Calculated properties

r2SCAN predicts that YScMg4Zn2 [P-4m2] has an orbital-resolved DOS at EF for Y 4d (eV⁻¹ per Y atom) of 0.84, an orbital-resolved DOS at EF for Sc 3d (eV⁻¹ per Sc atom) of 0.92 and an orbital-resolved DOS at EF for Zn 3d (eV⁻¹ per Zn atom) of 0.010. r²SCAN+U predicts that Fe2Sc2O7 [Fd-3m] has an orbital-resolved DOS at EF for Fe 3d (eV⁻¹ per Fe atom) of 0.19, an orbital-resolved DOS at EF for Sc 3d (eV⁻¹ per Sc atom) of 0.019 and an orbital-resolved DOS at EF for O 2p (eV⁻¹ per O atom) of 0.19. r2SCAN predicts that EuRu2Si2 [I4/mmm] has an orbital-resolved DOS at EF for Eu 5d (eV⁻¹ per Eu atom) of 0.39, an orbital-resolved DOS at EF for Eu 4f (eV⁻¹ per Eu atom) of 1.38, an orbital-resolved DOS at EF for Ru 4d (eV⁻¹ per Ru atom) of 0.50 and an orbital-resolved DOS at EF for Si 3p (eV⁻¹ per Si atom) of 0.19. r2SCAN predicts that Ca2LaRh2 [Immm] has an orbital-resolved DOS at EF for Ca 3d (eV⁻¹ per Ca atom) of 0.27, an orbital-resolved DOS at EF for La 5d (eV⁻¹ per La atom) of 0.63, an orbital-resolved DOS at EF for La 4f (eV⁻¹ per La atom) of 0.063 and an orbital-resolved DOS at EF for Rh 4d (eV⁻¹ per Rh atom) of 0.19. r2SCAN predicts that ordered TaW0.8Mo0.2 [P4/mmm] has an orbital-resolved DOS at EF for Ta 5d (eV⁻¹ per Ta atom) of 0.49, an orbital-resolved DOS at EF for W 5d (eV⁻¹ per W atom) of 0.78 and an orbital-resolved DOS at EF for Mo 4d (eV⁻¹ per Mo atom) of 0.73. r2SCAN predicts that YbRuIrGe2 [I-4m2] has an orbital-resolved DOS at EF for Yb 5d (eV⁻¹ per Yb atom) of 0.27, an orbital-resolved DOS at EF for Yb 4f (eV⁻¹ per Yb atom) of 2.39, an orbital-resolved DOS at EF for Ru 4d (eV⁻¹ per Ru atom) of 0.55, an orbital-resolved DOS at EF for Ir 5d (eV⁻¹ per Ir atom) of 0.27, an orbital-resolved DOS at EF for Ge 4s (eV⁻¹ per Ge atom) of 0.028 and an orbital-resolved DOS at EF for Ge 4p (eV⁻¹ per Ge atom) of 0.15. r2SCAN gives SrAuInGa2 [Imm2] an orbital-resolved DOS at EF for Sr 4d (eV⁻¹ per Sr atom) of 0.31, an orbital-resolved DOS at EF for Au 5d (eV⁻¹ per Au atom) of 0.078, an orbital-resolved DOS at EF for In 5s (eV⁻¹ per In atom) of 0.071, an orbital-resolved DOS at EF for In 5p (eV⁻¹ per In atom) of 0.29, an orbital-resolved DOS at EF for Ga 4s (eV⁻¹ per Ga atom) of 0.056 and an orbital-resolved DOS at EF for Ga 4p (eV⁻¹ per Ga atom) of 0.32. r2SCAN gives BaNiSi2 [Pmmn] an orbital-resolved DOS at EF for Ba 5d (eV⁻¹ per Ba atom) of 0.43, an orbital-resolved DOS at EF for Ni 3d (eV⁻¹ per Ni atom) of 0.37 and an orbital-resolved DOS at EF for Si 3p (eV⁻¹ per Si atom) of 0.30. r2SCAN predicts that La4HfN5 [I4] has an orbital-resolved DOS at EF for La 5d (eV⁻¹ per La atom) of 0.40, an orbital-resolved DOS at EF for La 4f (eV⁻¹ per La atom) of 0.040, an orbital-resolved DOS at EF for Hf 5d (eV⁻¹ per Hf atom) of 0.089 and an orbital-resolved DOS at EF for N 2p (eV⁻¹ per N atom) of 0.045. r2SCAN predicts that ordered ZrGe0.75Si0.25 [Pm] has an orbital-resolved DOS at EF for Zr 4d (eV⁻¹ per Zr atom) of 0.29, an orbital-resolved DOS at EF for Ge 4s (eV⁻¹ per Ge atom) of 0.005, an orbital-resolved DOS at EF for Ge 4p (eV⁻¹ per Ge atom) of 0.050 and an orbital-resolved DOS at EF for Si 3p (eV⁻¹ per Si atom) of 0.053. r2SCAN predicts that TiRhPtAu [I-4m2] has an orbital-resolved DOS at EF for Ti 3d (eV⁻¹ per Ti atom) of 0.66, an orbital-resolved DOS at EF for Rh 4d (eV⁻¹ per Rh atom) of 0.51, an orbital-resolved DOS at EF for Pt 5d (eV⁻¹ per Pt atom) of 0.25 and an orbital-resolved DOS at EF for Au 5d (eV⁻¹ per Au atom) of 0.13. r2SCAN gives Ba12MgIn7 [R-3] an orbital-resolved DOS at EF for Ba 5d (eV⁻¹ per Ba atom) of 0.38, an orbital-resolved DOS at EF for In 5s (eV⁻¹ per In atom) of 0.014 and an orbital-resolved DOS at EF for In 5p (eV⁻¹ per In atom) of 0.30. r2SCAN gives Ag3Au2Ga3 [Cmcm] an orbital-resolved DOS at EF for Ag 4d (eV⁻¹ per Ag atom) of 0.050, an orbital-resolved DOS at EF for Au 5d (eV⁻¹ per Au atom) of 0.076, an orbital-resolved DOS at EF for Ga 4s (eV⁻¹ per Ga atom) of 0.093 and an orbital-resolved DOS at EF for Ga 4p (eV⁻¹ per Ga atom) of 0.34. r2SCAN predicts that ScTi2In [Cmcm] has an orbital-resolved DOS at EF for Sc 3d (eV⁻¹ per Sc atom) of 0.53, an orbital-resolved DOS at EF for Ti 3d (eV⁻¹ per Ti atom) of 0.57, an orbital-resolved DOS at EF for In 5s (eV⁻¹ per In atom) of 0.004 and an orbital-resolved DOS at EF for In 5p (eV⁻¹ per In atom) of 0.12. r2SCAN predicts that PdAuGe2 [P2_1/m] has an orbital-resolved DOS at EF for Pd 4d (eV⁻¹ per Pd atom) of 0.17, an orbital-resolved DOS at EF for Au 5d (eV⁻¹ per Au atom) of 0.094, an orbital-resolved DOS at EF for Ge 4s (eV⁻¹ per Ge atom) of 0.071 and an orbital-resolved DOS at EF for Ge 4p (eV⁻¹ per Ge atom) of 0.31. r2SCAN predicts that Zr3Ir2Pd [Cmmm] has an orbital-resolved DOS at EF for Zr 4d (eV⁻¹ per Zr atom) of 0.89, an orbital-resolved DOS at EF for Ir 5d (eV⁻¹ per Ir atom) of 0.38 and an orbital-resolved DOS at EF for Pd 4d (eV⁻¹ per Pd atom) of 0.36.